Calculated properties

AM05 gives SrMg2N2 in P-3m1 (-0.75% uniaxial strain along [1-100]) an E_strained − E_unstrained of 0.460 meV atom⁻¹ and a uniaxial tensile stress (negative in compression) of -1.260 GPa.
PBEsol predicts that Cu₂F₆Sr in P3̄1m has a total magnetic moment per atom of 0.22 μB/atom.
PBEsol predicts that Ag₂BLi₆ in Fm3̄m has an electronic density of states near the Fermi level (within about 0.2 eV) of 0.409 states/eV per atom.
MS0 predicts that MgO₄Te in I4̄ (keeping the MgSeO₄ lattice) has a calculated minimum direct band gap of 3.685 eV.
HSE06 gives ordered MgGe₀.₅Si₀.₅As₂ in I4̄ (keeping the Mg₂SnSiAs₄ lattice) a calculated band-gap energy of 1.60 eV.
r2SCAN gives FLaS in P6̄m2 a static dielectric constant of 18.2.
HISS gives Cu₂GeMgS₂Te₂ in Fmm2 (keeping the Cu₂CdGeS₂Te₂ lattice) a calculated minimum direct band gap of 1.469 eV.
MN12-SX predicts that CaF₆Pb in R3̄ has a calculated minimum direct band gap of 5.218 eV.
r2SCAN predicts that CoMn₃ in Pm3̄m (remark: doubtful; without LO-TO splitting) has a top zone-centre optical mode of 229 cm⁻¹.
rVV10 gives MoW₂ in Cmmm an electronic density of states near the Fermi level (within about 0.2 eV) of 0.497 states/eV per atom.
BEEF-vdW predicts that ordered La₃As₁.₅P₀.₅ in Cm (+1.5% strain along [100], no Poisson relaxation) has an electronic density of states near the Fermi level (within about 0.2 eV) of 0.881 states/eV per atom, an E_strained − E_unstrained of 1.353 meV atom⁻¹ and a uniaxial tensile stress (negative in compression) of 0.862 GPa.
PET-OMat-S (machine-learned potential) predicts that MgO2 in Pa-3 (-2% biaxial strain in the (001) plane) has an E_strained − E_unstrained of 5.777 meV atom⁻¹ and a mean in-plane normal stress in the tension-positive convention of -4.771 GPa.
r2SCAN predicts that IrBiP in P21/c has an average volume per atom of 19.9 Å^3/atom.
optPBE-vdW predicts that bcc K (-2% biaxial strain parallel to (001)) has an electronic density of states near the Fermi level (within about 0.2 eV) of 0.741 states/eV per atom, a Fermi-surface average of vF of 8.254 10⁵ m/s, an orientationally averaged unscreened plasma frequency of 4.237 eV, a basal-plane Drude plasma energy ħω_p of 4.234 eV, an intraband plasma frequency ωp (E ∥ c) of 4.243 eV and a direction-averaged resistivity scaling figure of merit (ρ0λ) of 21.72 10⁻¹⁶ Ω m². Experiment gives unstrained K (Im-3m) a plasma energy of 3.84 eV (300 K, extrapolated from infrared, Drude fit from infrared) and a plasma energy of 3.94 eV (from optical plasma edge, core polarisation neglected).
MN15-L gives LiO₈ in Cm (+3% [010]/[100] shear strain) an electronic density of states near the Fermi level (within about 0.2 eV) of 0.258 states/eV per atom.
mTASK predicts that F₆NbZr in Fm3̄m (remark: doubtful: a missing or small moment may come from starting with too little spin, or none) has an electronic density of states near the Fermi level (within about 0.2 eV) of 1.241 states/eV per atom.